DFT results

1. Mg2Cd2I5Cl3, sheet, +1% biaxial strain in its plane: HSE06 computed direct gap Eg,dir 3.311 eV